First-principles data

crystal, symmetry, system, theory, remark, result
the gas-phase reaction ZrCl3(OSiH3) → ZrCl2(OSiH3) + Cl, -, -, a collision-limit estimate on CCSD(T)//PBE0-D3(BJ), not checked against measurements, common logarithm of an upper bound on the high-pressure-limit rate constant in s⁻¹ at 200 °C -34.7; common logarithm of an upper bound on the high-pressure-limit rate constant in s⁻¹ at 300 °C -25.5; common logarithm of an upper bound on the high-pressure-limit rate constant in s⁻¹ at 400 °C -19.0
gas-phase reaction LuEt3 → LuHEt2 + C2H4, -, -, PBE0-D3(BJ), not checked against measurements; the saddle lies below the separated products, "ΔH‡ (298 K), one step 78.7 kJ mol⁻¹; STS − S_reactants at 298 K and 1 bar, single step -16 J/(mol K)"
adsorbed HN(CH₃)₂ on Al/Sc-terminated Al₃Sc(111), -, -, detailed balance with unit sticking on rev-vdW-DF2, this method missed its lab check on binding energies, log10(kd/s⁻¹) for desorption at 200 °C 5.3; log10(kd/s⁻¹) for desorption at 300 °C 7.2; log10(kd/s⁻¹) for desorption at 400 °C 8.5
H on O's site in a stack of monoclinic HfO2(010) between Mo(110) electrodes with 5.6 more O per nm², -, "9.8 Å from the electrode's outer plane at interface 1, in the monoclinic HfO2, at a site bonded to 3 Hf, 9.4×10¹³ per cm²", LAK, one site in one model; not checked against measurements, "E^f at EF of the metal electrode, vs. H₂ and O₂ molecules 5.27 eV"
elementary step CHC* → C2* + H* over the silicon-terminated (021) facet of C49-phase TiSi₂ (axis convention a < c < b), -, -, optB88-vdW//rev-vdW-DF2, the same calculation in rev-vdW-DF2 missed its lab check, Ea from the adsorbed reactant 1.29 eV
"SiC (polytype 3C, space group F-43m, dopant Al, Si-site dopant occupancy 6.25%, concentration 3.0×10²¹ cm⁻³)", -, "regularly spaced neutral dopants, constrained to the pristine r2SCAN cell, no SO coupling", TASK on r2SCAN geometries, not checked against measurements, hole–dopant scattering potential (rms matrix element × cell volume) for states 1.02 Å⁻¹ apart and 0.17 eV from the band edge 41 eV Å³
bare Si(001) slab with the (2×1) reconstruction, -, "band of the scissor of SiH2 bonded to two Ge (one mode per cell) at the reacting site after the step SiH2(g) → SiH2* (at neighbouring atoms of two dimers in one row (bare Ge and bare Ge)), 2.4 nm² surface cell", DFT-PBEsol, the product may have lower forms, harmonic wavenumber 856 cm-1
single molybdenum adatom on Cu(100) whose surface layer is a quarter Mg, -, -, r2SCAN+rVV10, "this method missed its lab check on metal adatoms; the added element's arrangement is assumed; one such structure, met by chance", "Ead from the free atom, after surface incorporation or rearrangement -3.041 eV"
amorphous ternary oxide containing indium and zinc in a mole ratio of 5 to 1, -, "In atom (bonded to 6 O; 3.61 Å from the defect) at interstitial H (charge +1; as a hydroxyl; nearest metals In at 2.4 Å, In at 2.5 Å, In at 2.6 Å, In at 2.8 Å and In at 3.3 Å)", DFT (r2SCAN), "such values missed their lab check, which had only other elements; a learned potential made the glass", C_Q(¹¹⁵In) -100 MHz; EFG asymmetry parameter η 0.56
substitutional Br at the Al site 2.1 Å below the Al/Ni-terminated NiAl(110) surface, -, -, rev-vdW-DF2, -, Br z-coordinate relative to the top atoms of the clean slab (positive towards vacuum) -1.80 Å; Br displacement from the ideal lattice site 0.33 Å; nearest Br–Ni separation 2.37 Å; Bader charge on Br -0.45 e; maximum displacement of the host atoms 0.24 Å
Co(0001) + adatom, -, "reaction CoCl2(NH3)* + NH3(g) → CoCl2(NH3)2* at the added Co atom (originally bonded to 3 Co), 1.31 nm² supercell", rev-vdW-DF2//r2SCAN+rVV10, not checked against measurements; a state may be metastable, ΔE of ligand uptake -0.93 eV
"(Sc, W) co-doped anatase TiO₂ (2 Sc_Ti + 1 W_Ti in 8 f.u.)", -, "lowest-energy arrangement identified, unstressed, Cm, a ≤ b in the ideal anatase setting", DFT (LDA), not checked against measurements, cell length a 3.789 Å; b-axis lattice constant 3.798 Å; lattice parameter c 9.704 Å; unit-cell volume per formula unit (V/Z) 34.91 Å3; greatest deviation of any interaxial angle from 90° 0.2 deg
gaseous GeCl4(NHMe2)⁻, -, "doublet, anion of: tetrachloro(dimethylamine)germanium", ωB97X-D3(BJ), -, maximum Hirshfeld Nα − Nβ on one Cl atom 0.18; Hirshfeld spin population on the dimethylamine ligand 0.09
monoclinic HfO2, P21/c, interstitial W, hybrid DFT (HSE06), "a lower state may be missing; spin-orbit coupling matters here, and is left out; less sure for a partly filled d or f shell; the host's gap may be too narrow; this method missed its lab check", (5+/4+) level relative to the valence band maximum 1.87 eV; (5+/4+) level's depth below the conduction band minimum 3.81 eV; (4+/3+) level relative to the valence band maximum 2.30 eV; (4+/3+) level's depth below the conduction band minimum 3.38 eV; (3+/2+) level relative to the valence band maximum 3.14 eV; (3+/2+) level's depth below the conduction band minimum 2.54 eV
formation of cyclo[CCHCHCHCHCH]* and OH* from C₆H₆* and O* on the (211) surface of iridium, -, -, rev-vdW-DF2, not checked against measurements, "reaction energy E_rxn, non-interacting separate adsorbates 0.40 eV"
porous methylated silica glass (SiCOH) containing two CH3 groups per three Si (modeled by Si₂₇C₁₈O₄₅H₅₄), -, "reaction Si-O + H2O → Si-OH + H-O of one molecule with one Si-O bond, product, one typical site with d(Si–O) = 1.63 Å and ∠Si–O–Si = 134° before reaction, attacked Si bound to 3 O + 1 C, leaving O to 2 Si", r2SCAN+rVV10, the glass is a bond-switching model, Si···O separation of the attacked centre and the leaving atom 3.54 Å; r(Si_attacked–O_molecule) 1.61 Å; distance between the O of the molecule and the transferred H 3.05 Å; O(leaving)–H(transferred) distance 0.97 Å
InAs (F-43m) with 6.25% of the In atoms replaced by Zn (1.1×10²¹ cm⁻³), -, "periodic doping, neutral charge state, lattice vectors held at pristine r2SCAN+rVV10 values, SOC off", HSE06 on r2SCAN geometries, not checked against measurements, distance of the Fermi level below the top of the valence band when as many holes are added to the undoped host's rigid bands 0.295 eV; N(EF) of the undoped host with rigid bands at the same hole concentration 6e+21 per eV per cm³
a shorted capacitor of polar (Pca21) ZrO2 (111) between Mo(111) electrodes, -, "6 cation planes thick, bcc Mo strained to fit the film, abrupt single-domain model, polarization counted from cubic fluorite, planes counted from the interface that the polarization points away from", r2SCAN+rVV10, not checked against measurements; the electrode is strained by up to 6.8%, layer-averaged cation Bader charge (cation layer 1) 2.53 e; layer-averaged cation Bader charge (cation layer 2) 2.68 e; layer-averaged cation Bader charge (cation layer 3) 2.68 e; layer-averaged cation Bader charge (cation layer 4) 2.68 e; layer-averaged cation Bader charge (cation layer 5) 2.68 e; layer-averaged cation Bader charge (cation layer 6) 2.46 e
bare RuAl(110), -, "N atom (in C2H7NSi; bonded to 2 C and Si, and to Al of the surface) of reacted SiH3(NMe2) (split into C2H7NSi (on Al and Ru) and 2 × H (on Ru)), coverage 1.00 per nm²", r2SCAN on r2SCAN+rVV10 geometries, other products may be lower, "Bader charge on N in the ground state -1.61 e; Bader atomic charge q(N) in the core-hole final state, hole charge counted -1.37 e; Bader electron gain ΔN of the adsorbate in response to core ionization (overestimates the transferred charge) 0.66"
wurtzite-type AlN with lutetium substituted on 8.33% of the cation sites, -, "(0001) film, -3% biaxial strain, one Al₄₄Lu₄N₄₈ SQS", r2SCAN+rVV10, not checked against measurements, "static dielectric constant in the c-plane, strain-clamped 7.84; static dielectric tensor component ε33 at fixed strain 9.24"
B2 InLa, -, r²SCAN geometry, HSE06 + Boltzmann transport with a constant mean free path, not checked against measurements; the lattice has imaginary phonons at 295 K in one or more functionals, "three-axis-averaged transverse orbital Δρ/ρ(0) at Bℓ = 100 T nm (ℓ the mean free path) 0.48 %; three-axis-averaged transverse orbital Δρ/ρ(0) at Bℓ = 1000 T nm (ℓ the mean free path) 28 %; orbital Δρ/ρ (B ∥ I, three-axis average, Bℓ = 100 T nm) 0.11 %; orbital Δρ/ρ (B ∥ I, three-axis average, Bℓ = 1000 T nm) 3.1 %"
InGaZnO4, P2/m, "Au migration by the interstitial mechanism, with its cations ordered, path: the lowest for long-range travel along one line, charge +1", DFT (r2SCAN), depends on the cell's size; a rival form or path lies close; not checked against measurements, "lowest principal value of the elastic dipole difference, saddle point minus orientation-averaged ground state (positive = expansive) -15.4 eV; second-largest eigenvalue of the migration dipole tensor P_sad − ⟨Pgs⟩, ground state averaged over its orientations, positive sign for dilation -4.6 eV; largest principal value of the saddle-point elastic dipole tensor relative to the orientationally averaged ground-state dipole tensor (positive for lattice expansion) 4.5 eV"
acid dissociation [In(C₂H₃O₂)(H₂O)₅]²⁺ ⇌ [In(C₂H₃O₂)(OH)(H₂O)₄]⁺ + H⁺ in water, -, "ligand, in any protonation state: acetate", r2SCAN-D4/SMD//B3LYP-D4 with no outer waters and a literature proton hydration energy, the same calculation in ωB97M-V/SMD missed its lab check; the method's mean absolute error on like measurements is 4.0 log units, pKa value at 25 °C 1.2
monoclinic ZrO₂, -, "Ru_{Zr}, M_tot = 1 μ_B at q = -3, M_tot = 0 μ_B at q = -4, metastable state at q = -3", DD-r2SCAN, one charge is never the lowest (negative U), (3-/4-) level relative to the valence band maximum 5.13 eV; (3-/4-) level's depth below the conduction band minimum 0.88 eV
reaction CH₂CHCHO* + O* → CH₂CHCO* + OH* on the Ru(0001) surface, -, -, rev-vdW-DF2, not checked against measurements, "reaction energy E_rxn, non-interacting separate adsorbates 0.38 eV"
a Si dangling bond (backed by three C) near the interface of SiO2 on the polar faces of 4H-SiC, -, "0.8 Å into the 4H-SiC from interface 1, the Si face, (0001), of 4H-SiC against SiO2, total charge 0, reaction: Si-H + NH3 → Si-NH2 + H2", RPBE, one path at one site in one model; the bonds that change differ from those named; a higher saddle may be missing; not checked against measurements, "Ea,fwd 1.88 eV; back-reaction barrier, Eb,rev 1.83 eV"
4H polytype of SiC (P6₃mc) with aluminum substituted for 2.78% of its carbon atoms (1.3×10²¹ dopants per cm³), -, "dopants: neutral and periodic, site: quasi-cubic, neighbors: 4 Si, lattice: undoped r2SCAN, site symmetry: 3m, SOC: off", DFT (r2SCAN), "not checked against measurements; another form is close in energy, and other methods may prefer it", theoretical dopant-induced band-gap change ΔEg between host-derived band edges 0.248 eV
polar orthorhombic (Pca21) ZrO2 with Si on 6.25% of the cation sites, -, "stress-free, one quasi-random Zr30Si2O64 cell, uniform polarization reversal with oxygen crossing the cation planes, through Pbcm", HSE06 on r2SCAN+rVV10 geometries, -, theoretical VBM–CBM gap (at the transition state) 5.42 eV
cubic Rh, Fm-3m, bound vacancy–fluorine pair, r2SCAN+rVV10 on rescaled r2SCAN geometries, not checked against measurements, base-10 logarithm of the number of vacancies per host atom needed to bind half of the fluorine atoms at 100 °C -48.9; base-10 logarithm of the number of vacancies per host atom needed to bind half of the fluorine atoms at 400 °C -28.1; base-10 logarithm of the number of vacancies per host atom needed to bind half of the fluorine atoms at 800 °C -18.5
amorphous SiO2 with 4.1 OH per nm², -, "reaction Ru(chd)(CO)3 → Ru(chd)(CO)2* + CO (Ru(chd)(CO)3 = tricarbonyl(1,3-cyclohexadiene)ruthenium) at a full inhibitor layer of (dimethylamino)trimethylsilane (bound by SiMe3(NMe2) + H* → SiC3H9* + C2H7N; 2.8 per nm²), less one molecule per cell,, 1.45 nm² cell, gas at 10 Pa", transition-state theory on r2SCAN+rVV10, not checked against measurements; one patch of a glass that a learned potential made; the slab has a lower form; with estimated vibrations, "Arrhenius activation energy of the reaction from the adsorbed state at 250 °C 1.70 eV; lg(A/s⁻¹) for the forward reaction of the adsorbed reactant, T = 250 °C 13.9; log10 of the rate constant from the adsorbed state in s⁻¹ at 250 °C -2.4; base-10 logarithm of the reactive sticking coefficient, 250 °C -15.1"
gas-phase reaction Mo(N(CH3)2)4 + SiH3OH → Mo(N(CH3)2)3(OSiH3) + HN(CH3)2, -, "second reactant: a molecular model of a lone silanol, in its smallest model; surface modeled: silica", ωB97X-D3(BJ), -, "new Mo–O bond length in the first product 1.92 Å; Mo-O Mayer BO (bond formed, product 1) 0.75; Hirshfeld charge of Mo in the first product 0.69 e; interatomic distance R(H-N) of the newly created bond in the second product 1.01 Å; Mayer bond order of the new H-N bond in the second product 0.98"
amorphous-phase Ta₂Si, -, liquid-quenched, r2SCAN on PBEsol geometries, a learned potential made the glass, DOS at EF 0.50 states/(eV atom); energy above the I4/mcm crystal 0.340 eV/atom